Computed values

formula, symmetry, case, functional, remark, result
gaseous CrMe2⁻, -, "sextet, anion of: dimethylchromium", ωB97X-D3(BJ), -, ZPE correction 1.782 eV
diamond cubic Si, -, "H(i)-Sb(Si) complex, charge 0, C3v symmetry, local vibrational mode: the highest of 2, mainly a stretch of Si-H", r2SCAN meta-GGA, -, harmonic vibrational frequency 1733 cm^-1; harmonic wavenumber for a supercell of 64 lattice sites with single-k-point sampling 1701 cm^-1; harmonic vibrational frequency of the deuterated defect (H → D) 1241 cm^-1; ω_harm (²⁸Si → ³⁰Si at one Si 1.56 Å from defect H) 1732 cm^-1
"β-Si3N4 (0001) surface with NH2 and NH densities of 6.0 and 6.0 nm⁻², respectively", -, "reaction N-SiCl3* + N2H4 → N-SiCl2(NHNH2)* + HCl (co-reactant's ligand exchange; following N-H* + SiCl4 → N-SiCl3* + HCl; the grafted Si is bonded to one NH of the surface), 1.50 nm² surface cell", rev-vdW-DF2//r²SCAN+rVV10, not checked against measurements; other bonds change too, "E_rxn (separated products vs. separated reactants) 0.31 eV; reaction energy ΔE, separated reactants → adsorbed products (before desorption) -0.76 eV; desorption energy of the gaseous product 1.07 eV"
"Cu (111), bare", -, "reaction Ru(EtCp)(dmpd) → Ru(EtCp)* + dmpd* (Ru(EtCp)(dmpd) = (2,4-dimethylpentadienyl)(ethylcyclopentadienyl)ruthenium), 0.88 nm² supercell", RPBE//r²SCAN+rVV10, r2SCAN+rVV10 missed its lab check on barriers; a higher saddle may lie on the way; a structure isn't fully relaxed; crowded by its periodic images; the saddle covers only part of the step, transition-state energy relative to the adsorbed state 2.16 eV; ETS relative to the separated reactants 2.68 eV
ZrSi, Cmcm, O(i) center, r2SCAN meta-GGA, not checked against measurements, "formation energy above that of the most favorable O site, at the Zr-rich extreme where the formation energy of a native defect falls to zero 2.17 eV; formation energy above that of the most favorable O site, at the Si-rich extreme where the formation energy of a native defect falls to zero 0.00 eV; relative formation energy of O (most stable site = 0) at chemical potentials midway between the two limits 0.22 eV"
alpha-quartz SiO2, P3_221, "Sn(Si)-C(O) complex, charge +1, spin 1/2, about C1 symmetry, nucleus: Sn with 2 O at 1.97 to 2.30 Å, part of the defect, 3.03 Å from the atom with the most spin", PBEsol on HSE06 geometries, this charge is never the stable one, net unpaired spin inside the atomic Voronoi polyhedron 0.032 electrons
amorphous indium gallium oxide with an atomic In:Ga ratio of 1:1, -, "In atom (with a share of the trapped electrons; neighbours O at 2.08, 2.09, 2.16 and 2.20 Å; nearest metal In at 2.93 Å; 2.3 Å from the defect) at an O vacancy (charge 0; the missing O was bonded to 2 In and 1 Ga; nearest metals In at 1.8 Å, In at 2.3 Å, Ga at 3.0 Å, Ga at 3.1 Å and Ga at 3.3 Å)", r2SCAN meta-GGA, not checked against measurements; a learned potential made the glass; with the core hole its sign may differ, initial-state In 1s core-level binding energy shift relative to the In average in the defect-free film 0.40 eV; initial-state indium 1s core-electron binding energy minus that of the same atom without the defect 0.04 eV
HCN adsorbate on Si-terminated RhSi(011) with the MnP structure (lattice axes b < a < c), -, -, r²SCAN+rVV10//rev-vdW-DF2, the same calculation in rev-vdW-DF2 missed its lab check on binding energies, harmonic free energy of adsorption at 10 Pa and 200 °C 0.06 eV; harmonic free energy of adsorption at 10 Pa and 300 °C 0.31 eV; harmonic free energy of adsorption at 10 Pa and 400 °C 0.56 eV
HI on clean α-Al2O3(0001), -, "non-dissociative adsorption, θ = 0.73 nm⁻²", HSE06-D3//r²SCAN+rVV10, "not checked against measurements; at best metastable, as a reacted form is lower in r2SCAN+rVV10", adsorption energy (negative if bound) -0.69 eV
gas-phase silylation Ti(N(CH3)2)2Cl2 + SiH4 → Ti(N(CH3)2)(SiH3)Cl2 + HN(CH3)2, -, -, ωB97X-D3(BJ), -, length of the reacting Ti–N bond in the first reactant 1.84 angstrom; Mayer bond order (MBO) of the reactive Ti–N bond in the first reactant 1.15; Ti partial charge in the first reactant (Hirshfeld scheme) 0.45 e; length of the hydrogen–silicon bond that reacts in the second reactant 1.48 angstrom; Mayer bond index for the H-Si bond that reacts in the second reactant 0.96
ordered In0.75Al0.25As, P-43m, "Co(Al) center, ordered alloy, elemental reference states for all atomic chemical potentials", r²SCAN+rVV10 with HSE06 band edges, not checked against measurements, energy of defect formation with the Fermi level at the gap centre 2.08 eV; favored charge state for the Fermi level at the gap center -1 e
bare Ru(0001), -, "ordered monolayer of the sulfonic acid C4H10O3S (R-SO3H → RSO3* + ½ H2, R = butyl)", optB88-vdW on rev-vdW-DF2 geometries, this kind of calculation missed its lab check, SAM packing density with the lowest energy per adsorbate (3.17 vs 3.97 vs 4.54) 4.54 molecules/nm²